DFT results

crystal & symmetry & case & method & remark & result \\
\hline
HfO$_{2}$/SiO$_{2}$/strained-Si$_{0.75}$Ge$_{0.25}$(001) stack (Si in-plane lattice parameter) & - & Ge atom (bonded to 3 Si at 2.38 to 2.48 Å; 2.2 Å from the defect's centre; 3.2 Å into the Si0.75Ge0.25 from the Si0.75Ge0.25/SiO2 interface at the channel's upper face) at a Si vacancy (charge -1; spin moment 1 μB; 1.7 Å into the Si0.75Ge0.25 from the Si0.75Ge0.25/SiO2 interface at the channel's upper face) in a stack & PBEsol ΔSCF on HSE06 geometries & atoms' shifts narrowly missed their lab check; one small model of the interface; the alloy is an ordered stand-in; the mean of any spin-split line; atoms move off their sites & Ge 2p XPS chemical shift relative to the average binding energy inside defect-free Si$_{0.75}$Ge$_{0.25}$ -0.80 eV \\
Ge & - & tin at a substitutional site next to bismuth at a substitutional site (Sn$_{Ge}$–Bi$_{Ge}$), at the measured lattice, charge +1, atom: Ge with 3 Ge at 2.43 to 2.44 Å and 1 Bi at 2.67 Å, 2.7 Å from the defect & r2SCAN ΔSCF & such values missed their lab check; one k-point can split like atoms by about 0.3 eV & Ge 2p XPS chemical shift relative to the defect-free host 0.35 eV; Ge 2p initial-state CLS vs. defect-free bulk 0.40 eV; ΔE$_{B}$(Ge 2p) due to final-state effects (vs. the pristine host) -0.05 eV \\
pseudomorphic Si0.5Ge0.5 on Si(001) & - & Ge atom (bonded to 4 Si at 2.39 to 2.40 Å; 3.8 Å from the defect's centre; 0.7 Å into the Si0.5Ge0.5 from the interface) at a Si vacancy (charge -1; spin moment 1 μB; 3.5 Å into the Si0.5Ge0.5 from the interface) in a stack & HSE06 ΔSCF & atoms' shifts narrowly missed their lab check; one small model of the interface; the mean of any spin-split line & ΔBE (Ge 2p, same atom, with defect minus without) -0.42 eV \\
monoclinic ZrO2 & P21/c & Ge on Zr's site next to Ta on Zr's site, charge +1, atom: Ge with 6 O at 1.86 to 2.17 Å, part of the defect & PBEsol ΔSCF on r2SCAN geometries & such values missed their lab check & Ge 2p XPS chemical shift vs. Ge on the Zr site (q = 0) 0.16 eV \\
GeO$_{2}$ on (110) germanium & - & Ge atom (bonded to 3 Ge at 2.48 to 2.50 Å; 0.0 Å from the defect's centre; 0.5 Å into the Ge from the interface) at a Ge dangling bond (backed by three Ge) (charge -1; 0.5 Å into the Ge from the interface) in a stack & r2SCAN ΔSCF on HSE06 geometries & atoms' shifts narrowly missed their lab check; one small model of the interface & ΔBE (Ge 2p, same atom, with defect minus without) -1.02 eV \\